First-principles data

polar o-phase (Pca21) HfO₂ (101) film with 6 layers of metal ions and vacuum on both sides, 3 adsorbed H₂O per face in a 36 Å² cell, negative face given 1 H⁺ taken from the positive face, polar direction c | one-shot HSE06 on r²SCAN+rVV10 orbitals and geometries (remark: not checked against measurements; sensitive to the arrangement of H; the k-mesh can miss a band edge) | IE (positive polar face) 6.21 eV | ionization potential (IP) of the negative polar face 6.39 eV | electron affinity χ of the positively poled surface 0.89 eV | electron affinity (EA) on the face with negative polarisation charge 1.08 eV | calculated band gap E_g (counting any surface states) 5.32 eV
polar o-phase (Pca21) Hf₀.₅Zr₀.₅O₂ (110) film with 8 layers of metal ions and vacuum on both sides, polar axis c, Hf and Zr in alternate planes, in-plane lattice relaxed, with areas as cut, bare | one-shot HSE06 on r²SCAN+rVV10 orbitals and geometries (remark: this method missed its lab check; the k-mesh can miss a band edge) | bulk-referenced ionization potential (average of the two surfaces) 6.98 eV
wurtzite AlN (0001) slab model (space group P63mc, 3 cation layers, no substrate), 2×2 cell (33 Å²), adsorbed ion pairs at 3 per cell, F⁻ on the positive face, H⁺ on the negative face | r²SCAN+rVV10 (remark: not checked against measurements; sensitive to the arrangement of H; the k-mesh can miss a band edge) | IE (positive polar face) 8.97 eV | ionization potential (IP) of the negative polar face 4.32 eV | electron affinity χ of the positively poled surface 5.44 eV | electron affinity (EA) on the face with negative polarisation charge 0.79 eV | calculated band gap E_g (counting any surface states) 3.53 eV
polar o-phase (Pca21) ZrO₂ (101) film with 8 layers of metal ions and vacuum on both sides, polar axis along c, under +3% biaxial strain, 1 OH⁻ adsorbed on the positive surface and 1 H⁺ on the negative surface per 39 Å² cell | HSE06 on r²SCAN+rVV10 geometries (remark: this method missed its lab check; sensitive to the arrangement of H; the k-mesh can miss a band edge) | depth of the bulk valence band maximum below the vacuum level of the positive polar face 8.27 eV | E_vac − E_VBM(bulk) at the negative polar surface 6.49 eV
a free-standing (100) film of 6 cation layers cut from β (C2/m) Ga2O3, indexed on a 12.2 × 3.0 × 5.8 Å cell, 2×1 cell, with 2 HCl taken up on each face per 35 Å² cell | one-shot HSE06 on r²SCAN+rVV10 orbitals and geometries (remark: not checked against measurements; sensitive to the arrangement of H; the k-mesh can miss a band edge) | ionisation potential averaged over the two faces 8.38 eV | electron affinity averaged over both surfaces 4.38 eV | calculated band gap E_g (counting any surface states) 4.00 eV
unsupported (001) slab of rutile SnO₂ (space group P42/mnm) containing 5 cation layers, uncovered surfaces | HSE06 on r²SCAN+rVV10 geometries (remark: not checked against measurements; the k-mesh can miss a band edge) | ionisation potential averaged over the two faces 7.49 eV | electron affinity averaged over both surfaces 5.27 eV | calculated band gap E_g (counting any surface states) 2.22 eV